First-principles data

| Compound | Symmetry | Theory | Remark | Lowest optical phonon at the zone centre (negative if imaginary) [cm⁻¹] |
|---|---|---|---|---|
| Hg₂ZnSeTe₂ | Imm2 | Stillinger-Weber (force field) | - | 47.40 |
| ZrNiSi₂ | Pmn2₁ | PET-OMat-S (machine-learned potential) | - | 105.4 |
| CoNiB₂ | P2₁/m | PET-OMat-S (machine-learned potential) | - | 179.7 |
| ordered PdTe₀.₅Se₁.₅ | P2₁ | MACE-MPA-0 (machine-learned potential) | - | 54.50 |
| NiRhCuAl | Pmm2 | DFT (PBEsol) | - | 146.5 |
| Ag2In3 | P-3m1 | PET-OMat-S (machine-learned potential) | - | 48.82 |
| Hf2SiSn | P21/m | PET-MAD-S 1.6 (machine-learned potential) | - | 81.31 |
| FeCoNi | P2/m | SevenNet-l3i5 (machine-learned potential) | - | 74.97 |
| ZrWC | P3m1 | DFT (PBE) | - | 128.6 |
| WMoN2 | P3m1 | r2SCAN meta-GGA | - | 99.13 |
| ordered Hf₀.₈Zr₀.₂N | Immm | PET-OMat-S (machine-learned potential) | - | 96.30 |
| LaNiBP | P4/nmm | DFT (PBEsol) | - | 59.62 |
| YSc₄N₅ | C2/m | DFT (PBEsol) | - | 182.4 |
| Fe3CoB2 | Fmm2 | MACE-MPA-0 (machine-learned potential) | - | 116.5 |
| ScTaB₂ | Pmn2₁ | PET-OMat-S (machine-learned potential) | - | 146.3 |
| In3P2As | Imm2 | PET-MAD-S 1.6+D3(BJ) (machine-learned potential) | - | 59.17 |
| CaCdS₂O₈ | Amm2 | DFT (PBEsol) | - | 48.85 |
| Mn2CoAu | P4/mmm | SevenNet-0 (machine-learned potential) | not the ground state; doubtful: it relaxed to a cell whose proportions differ from the given one's by over 8% | 88.00 |
| TiTaGe2Si2 | C2 | PET-MAD-S 1.6 (machine-learned potential) | - | 115.1 |
| BiSbSeTe₂ | R3m | PET-OMat-S+D3(BJ) (machine-learned potential) | - | 46.16 |
| YTi₂S₄I | P4/mmm | DFT (PBEsol) | - | 40.59 |
| MgCdZnO₃ | P2₁/m | SevenNet-l3i5+D3(BJ) (machine-learned potential) | - | 93.97 |
| Ti₂NbN₃ | P3̄m1 | MACE-MPA-0 (machine-learned potential) | - | 134.9 |
| Y₂PtPdBi₂ | R3m | PET-MAD-S 1.6 (machine-learned potential) | - | 59.07 |
| TiAsCl | P3m1 | PET-MAD-S 1.6+D3(BJ) (machine-learned potential) | - | 166.1 |
| ordered W₀.₂₅Mo₀.₇₅O₃ | Cm | rev-vdW-DF2 | - | 78.81 |
| ordered In₀.₈Ga₀.₂As | Imm2 | SevenNet-0 (machine-learned potential) | - | 44.85 |
| MgLaAuAl | F4̄3m | PET-OMat-S (machine-learned potential) | - | 70.82 |
| ZrSnSe4 | C2/m | PBE+D3(BJ) | - | 30.40 |
| PtBi₂ | I4/mmm | PET-MAD-S 1.6 (machine-learned potential) | - | 22.90 |
| Pb₄SnSe₅ | I4/mmm | DFT (PBE) | - | -47.60 |
| AgAl₅ | C2/m | EAM (force field) | - | 78.23 |